DFT results

Task: estimate the r2SCAN+SOC result for the Fe-Pt-Pd compound Fe4Pt5Pd (#123).
Answer: density of states within about 0.4 eV of the Fermi energy 0.701 states/eV per atom, largest on-site spin moment 3.276 Bohr magnetons and largest absolute orbital contribution to an atom's magnetic moment 0.060 Bohr magnetons

Task: estimate the HSEsol+SOC result for a (110)-oriented surface of cadmium fluoride CdF2 (#136) (7.2 Å film).
Answer: VBM depth below vacuum 9.64 eV
As measured, CdF2 (Fm-3m) has an ionisation energy of 11.7 eV (photoemission threshold, Ar-sputtered and annealed surface, UPS).

Q: What does r2SCAN+rVV10 give for a (010)-oriented surface of Mg3Se2Te (#9) (6.5 Å film)?
A: The electron affinity χ is 3.08 eV.

Task: estimate the r2SCAN+SOC result for a (11-20)-oriented surface of Ba-Ag-Zn compound BaAgZn2 (#166) (9.0 Å film).
Answer: density of states within about 0.2 eV of the Fermi energy 0.614 states/eV per atom

Q: What does DFT (PBEsol) give for the neutral point defect Y_W in CoNaO6WY (#4) (40-atom cell)?
A: The total magnetic moment per cell is 13 Bohr magnetons and the largest on-site spin moment is 2.693 Bohr magnetons.

Q: What does HSE06 hybrid DFT give for a (001)-oriented surface of Au-Cu-In compound Au6Cu5In (#10) (6.6 Å film) (remark: doubtful: it includes the strain energy of another functional's geometry)?
A: The surface formation energy is 1.12 J/m^2.

Q: What does DFT (PBEsol) give for Sr2Nb2O7 (C2/m)?
A: The frequency of the lowest Γ-point optical mode (negative values denote imaginary frequencies) is 84.45 1/cm.

Q: What does HISS give for Co2PtNi8 (C2/m) (remark: doubtful: the cells may be in different spin or electronic states, so their differences needn't come from the stated change)?
A: The magnetization M is 1.04 μB/atom.

Task: estimate the r2SCAN meta-GGA result for the Sr-Ca-Zn compound SrCa5Zn6 (#65).
Answer: heat of formation -0.21 eV/atom

Task: estimate the PET-OMAD-S (machine-learned potential) result for a (10-10)-oriented surface of Pt3SeTe5 (#157) (18.1 Å film).
Answer: surface formation energy 0.96 J/m^2

Task: estimate the HSE06 hybrid DFT result for the neutral point defect V_Pt (13-fold site) in platinum palladium germanide Pt2PdGe (#69) (32-atom cell, from the pure elements) (remark: doubtful: it includes the strain energy of another functional's geometry).
Answer: E_f 1.14 eV

Task: estimate the r2SCAN meta-GGA result for Sc6Se5Si (#12).
Answer: density of states within about 0.4 eV of the Fermi energy 0.454 states/eV per atom